a-InGaZnO₄ cooled at a rate of 270 × 10¹² K/s, Ga atom (bonded to 6 O at 1.89 to 2.16 Å), pristine, quenched model 8 by LAK on r²SCAN geometries (remark: such values missed their lab check; a learned potential made the glass) -> nuclear quadrupole coupling constant C_Q of ⁷¹Ga -7.3 MHz